Relaxed structures from a DFT study of interstitial H at the (113) twin boundary in C54 TiSi2

They can include metastable forms and reference structures, such as a clean host or a free molecule. Learned potentials proposed many of the starting structures, and made any amorphous part.

A slab (1 H, 96 Si and 48 Ti atoms), relaxed in r2SCAN with the first 20 atoms held:
145
Lattice="9.5151 0 0 3.6002 7.5218 0 0 0 40.75" pbc="T T F"
Si 5.832 3.123 18.405
Si 10.589 3.123 18.405
Si 4.633 6.003 18.535
Si 9.391 6.003 18.535
Ti 3.577 1.875 18.972
Ti 8.335 1.875 18.972
Si 1.158 0.936 19.682
Si 5.915 0.936 19.682
Ti 2.395 4.929 19.682
Ti 7.152 4.929 19.682
Si 4.847 6.037 20.796
Si 9.605 6.037 20.796
Si 2.337 2.722 20.983
Si 7.095 2.722 20.983
Si 7.171 7.128 21.169
Si 11.928 7.128 21.169
Ti 4.743 3.61 21.492
Ti 9.501 3.61 21.492
Ti 1.103 0.764 22.145
Ti 5.861 0.764 22.145
Si 3.618 1.437 6.501
Si 8.375 1.438 6.501
Si 5.987 4.774 6.722
Si 10.745 4.774 6.723
Si 1.206 0.368 7.07
Si 5.963 0.368 7.07
Ti 3.626 3.853 7.303
Ti 8.384 3.853 7.303
Si 5.995 2.652 7.943
Si 10.752 2.652 7.943
Ti 7.217 6.765 7.853
Ti 11.975 6.765 7.853
Si 4.799 5.711 8.592
Si 9.556 5.711 8.592
Si 3.583 1.589 8.893
Si 8.341 1.589 8.893
Si 2.405 4.487 9.41
Si 7.162 4.487 9.41
Ti 1.213 0.486 9.661
Ti 5.97 0.486 9.661
Ti 4.812 3.353 10.213
Ti 9.569 3.353 10.213
Si 7.217 6.82 10.403
Si 11.974 6.82 10.403
Si 2.438 2.229 11.026
Si 7.196 2.23 11.026
Si 4.761 5.723 11.156
Si 9.518 5.723 11.156
Si 4.737 1.112 11.779
Si 9.494 1.112 11.779
Ti 2.407 4.583 11.959
Ti 7.165 4.583 11.959
Ti 5.988 7.487 12.543
Ti 10.746 7.487 12.543
Si 4.803 3.428 12.766
Si 9.561 3.428 12.765
Si 3.641 6.334 13.337
Si 8.399 6.334 13.337
Si 2.361 2.324 13.533
Si 7.119 2.324 13.533
Si 5.946 5.223 14.09
Si 10.703 5.223 14.09
Ti 4.768 1.169 14.316
Ti 9.525 1.169 14.316
Ti 3.588 4.081 14.92
Ti 8.346 4.081 14.92
Si 2.418 0.014 15.095
Si 7.175 0.014 15.095
Si 5.989 2.918 15.717
Si 10.747 2.917 15.717
Si 3.559 6.45 15.858
Si 8.317 6.45 15.858
Si 3.535 1.816 16.439
Si 8.293 1.816 16.439
Ti 5.987 5.265 16.628
Ti 10.744 5.265 16.627
Ti 1.188 0.714 17.243
Ti 5.945 0.714 17.244
Si 3.605 4.074 17.487
Si 8.363 4.074 17.487
Si 7.144 7.067 18.029
Si 11.901 7.067 18.028
Si 2.359 4.873 22.313
Si 7.114 4.873 22.315
Si 3.532 1.902 22.948
Si 8.288 1.904 22.947
Si 4.801 5.927 23.194
Si 9.552 5.93 23.192
Si 5.935 3.079 23.695
Si 10.694 3.077 23.685
Ti 7.146 7.059 23.848
Ti 11.907 7.061 23.849
Ti 3.536 4.168 24.489
Ti 8.296 4.166 24.489
Si 1.138 0.72 24.681
Si 5.894 0.72 24.68
Si 5.934 5.324 25.31
Si 10.696 5.327 25.294
Si 3.584 1.815 25.454
Si 8.345 1.816 25.458
Si 3.599 6.443 26.029
Si 8.36 6.432 26.022
Ti 5.948 2.955 26.248
Ti 10.699 2.962 26.224
Ti 2.353 0.06 26.828
Ti 7.109 0.071 26.824
Si 3.547 4.122 27.02
Si 8.284 4.123 27.027
Si 4.72 1.198 27.612
Si 9.459 1.218 27.622
Si 6.002 5.224 27.801
Si 10.731 5.237 27.766
Si 2.41 2.307 28.34
Si 7.173 2.313 28.412
Ti 3.604 6.386 28.585
Ti 8.348 6.373 28.57
Ti 4.756 3.475 29.149
Ti 9.523 3.476 29.142
Si 5.927 7.498 29.41
Si 10.717 7.5 29.395
Si 2.367 4.633 29.885
Si 7.13 4.618 29.991
Si 4.761 1.101 30.119
Si 9.534 1.117 30.173
Si 9.53 5.677 30.713
Ti 2.409 2.265 30.839
Si 4.787 5.673 30.764
Ti 7.198 2.28 30.988
Si 9.637 3.381 31.646
Ti 11.951 6.847 31.563
Ti 7.185 6.912 31.607
Si 4.692 3.245 31.666
Si 6.004 0.418 32.134
Si 1.243 0.489 32.299
Si 2.289 4.411 32.283
Si 6.969 4.581 32.496
Ti 4.611 5.452 33.33
Ti 9.436 5.585 33.278
Ti 3.158 2.32 33.543
Si 8.434 3.057 33.578
Ti 5.93 2.595 33.723
Si 4.717 0.316 34.121
Si 11.782 5.747 34.163
Si 6.019 7.363 34.246
H 4.519 3.633 34.425

A slab (96 Si and 48 Ti atoms), relaxed in r2SCAN with the first 20 atoms held:
144
Lattice="9.5151 0 0 3.6002 7.5218 0 0 0 40.75" pbc="T T F"
Si 5.832 3.123 18.405
Si 10.589 3.123 18.405
Si 4.633 6.003 18.535
Si 9.391 6.003 18.535
Ti 3.577 1.875 18.972
Ti 8.335 1.875 18.972
Si 1.158 0.936 19.682
Si 5.915 0.936 19.682
Ti 2.395 4.929 19.682
Ti 7.152 4.929 19.682
Si 4.847 6.037 20.796
Si 9.605 6.037 20.796
Si 2.337 2.722 20.983
Si 7.095 2.722 20.983
Si 7.171 7.128 21.169
Si 11.928 7.128 21.169
Ti 4.743 3.61 21.492
Ti 9.501 3.61 21.492
Ti 1.103 0.764 22.145
Ti 5.861 0.764 22.145
Si 3.614 1.438 6.501
Si 8.37 1.438 6.501
Si 5.986 4.775 6.722
Si 10.744 4.774 6.722
Si 1.203 0.368 7.07
Si 5.961 0.369 7.07
Ti 3.625 3.853 7.303
Ti 8.383 3.853 7.303
Si 5.994 2.653 7.943
Si 10.752 2.652 7.943
Ti 7.215 6.765 7.853
Ti 11.973 6.765 7.853
Si 4.797 5.712 8.592
Si 9.555 5.712 8.592
Si 3.582 1.589 8.893
Si 8.34 1.589 8.893
Si 2.404 4.487 9.41
Si 7.161 4.487 9.41
Ti 1.212 0.487 9.661
Ti 5.969 0.487 9.661
Ti 4.811 3.353 10.213
Ti 9.568 3.353 10.213
Si 7.215 6.82 10.403
Si 11.973 6.82 10.403
Si 2.437 2.23 11.026
Si 7.194 2.23 11.026
Si 4.76 5.723 11.156
Si 9.517 5.723 11.156
Si 4.736 1.112 11.779
Si 9.493 1.112 11.779
Ti 2.406 4.583 11.959
Ti 7.163 4.583 11.959
Ti 5.987 7.487 12.543
Ti 10.745 7.487 12.543
Si 4.802 3.429 12.765
Si 9.56 3.429 12.765
Si 3.64 6.334 13.337
Si 8.398 6.334 13.337
Si 2.361 2.324 13.533
Si 7.118 2.324 13.533
Si 5.945 5.223 14.09
Si 10.703 5.223 14.09
Ti 4.767 1.169 14.315
Ti 9.525 1.169 14.315
Ti 3.588 4.082 14.92
Ti 8.345 4.081 14.92
Si 2.417 0.014 15.095
Si 7.175 0.014 15.095
Si 5.989 2.918 15.717
Si 10.746 2.918 15.717
Si 3.559 6.45 15.858
Si 8.317 6.45 15.858
Si 3.535 1.816 16.439
Si 8.292 1.816 16.439
Ti 5.987 5.265 16.628
Ti 10.744 5.265 16.627
Ti 1.187 0.714 17.243
Ti 5.945 0.714 17.243
Si 3.604 4.074 17.487
Si 8.363 4.074 17.487
Si 7.143 7.067 18.029
Si 11.901 7.067 18.028
Si 2.359 4.874 22.313
Si 7.114 4.873 22.314
Si 3.532 1.902 22.948
Si 8.287 1.905 22.948
Si 4.801 5.927 23.195
Si 9.552 5.93 23.192
Si 5.936 3.08 23.695
Si 10.694 3.078 23.684
Ti 7.147 7.059 23.848
Ti 11.907 7.061 23.847
Ti 3.536 4.168 24.488
Ti 8.294 4.167 24.488
Si 1.137 0.721 24.68
Si 5.895 0.72 24.681
Si 5.933 5.325 25.312
Si 10.697 5.328 25.292
Si 3.586 1.816 25.454
Si 8.344 1.816 25.458
Si 3.598 6.444 26.026
Si 8.359 6.434 26.023
Ti 5.947 2.955 26.249
Ti 10.698 2.963 26.223
Ti 2.352 0.062 26.826
Ti 7.108 0.072 26.831
Si 3.55 4.124 27.021
Si 8.283 4.123 27.027
Si 4.718 1.2 27.618
Si 9.459 1.222 27.622
Si 6.004 5.224 27.803
Si 10.727 5.238 27.762
Si 2.412 2.308 28.335
Si 7.17 2.317 28.421
Ti 3.601 6.391 28.578
Ti 8.35 6.373 28.57
Ti 9.522 3.478 29.142
Ti 4.757 3.475 29.154
Si 5.927 7.498 29.404
Si 10.714 7.497 29.407
Si 2.367 4.634 29.866
Si 7.128 4.625 30
Si 4.76 1.107 30.129
Si 9.53 1.118 30.171
Si 4.788 5.673 30.74
Si 9.519 5.675 30.72
Ti 2.405 2.268 30.827
Ti 7.181 2.287 31
Si 9.635 3.383 31.641
Ti 7.179 6.907 31.607
Ti 11.952 6.851 31.578
Si 4.677 3.269 31.714
Si 5.999 0.409 32.143
Si 1.249 0.491 32.298
Si 2.298 4.42 32.258
Si 6.956 4.586 32.532
Ti 4.607 5.533 33.268
Ti 9.446 5.59 33.282
Ti 3.023 2.257 33.482
Si 8.445 3.051 33.576
Ti 5.964 2.553 33.707
Si 4.699 0.334 34.132
Si 11.807 5.611 34.223
Si 6.019 7.339 34.261
